DFT results

When ZrNiB4 (Cmmm) is calculated with WC, the average DOS within approximately ±0.4 eV of the Fermi level is 0.310 states/eV per atom.
We ran PBEsol on NbSn2 (Fddd) and found that its heat of formation is -0.21 eV per atom.
We ran HISS+SOC on the (001) surface plane of TaNb2 (I4/mmm) (thickness t = 19.7 Å) and found that its work function Φ is 3.63 eV.
When the (001) surface plane of ScCuSe2 (C2/m) (thickness t = 11.7 Å) is calculated with LDA, the calculated Eg is 0.76 eV.